1. Li2CaSnSe4 [I-42m, No. 121]: r²SCAN static dielectric constant 14
2. ThPtGe [F-43m]: r²SCAN static dielectric constant 26